HSE06 hybrid DFT gives the (010) surface of Ca3Zn2As4 (C2/m) (6.2 Å film) (remark: doubtful: the gap is so narrow that the bands may be crossed or inverted) a theoretical electronic band gap of 0.1 eV.
HSE06@PBE gives Hf₂MgO₅(010) (#63) (d_slab = 10.3 Å) a theoretical electronic band gap of 5.1 eV.
HSEsol gives SnSeTe (#62) a theoretical electronic band gap of 0.0 eV.
HSE06+D3(BJ) gives Sn₄Al₂O₁₁ (#2) a theoretical electronic band gap of 3.4 eV.
TASK gives Al₂NiTa(110) (#123) (d_slab = 6.0 Å) a theoretical electronic band gap of 0.0 eV.
GGA-PBEsol predicts that Tl₂CaBr₄(100) (#12) (d_slab = 6.1 Å) has a theoretical electronic band gap of 3.3 eV.
optB88-vdW gives AgZrMg(101) (#129) (d_slab = 12.6 Å) a theoretical electronic band gap of 0.0 eV.
GGA-PBEsol gives Ga₂Ni₄Y₂Sr(010) (#12) (d_slab = 4.1 Å) a theoretical electronic band gap of 0.0 eV.
HSE06 hybrid DFT gives the (11-20) surface of Pb2TaRuO6 (R-3) (8.5 Å film) a theoretical electronic band gap of 1.9 eV.
r2SCAN meta-GGA gives Pb₃TeO₄I₂(010) (#38) (d_slab = 5.7 Å) a theoretical electronic band gap of 2.4 eV.
HISS predicts that InRhO3 (Pnma) has a theoretical electronic band gap of 3.3 eV.
r2SCAN meta-GGA gives SnPb₃S₄ (#166) a theoretical electronic band gap of 0.4 eV.